Crystal; Symmetry; Case; Theory; Calculated min. direct gap [eV]
USeO5; P21/m; sheet, 1 layer; rVV10; 2.208
Sn2Ge2S3Se5; Pm, No. 6; nanosheet, thickness of 3 layers; HSE06+D3; 1.071
CdClI; P21/m, No. 11; nanosheet, thickness of 3 layers; HISS; 4.126
(11-20) SrIn2N2 surface; P63/mmc, No. 194; 7.0 Å thick film; HSE06; 0.999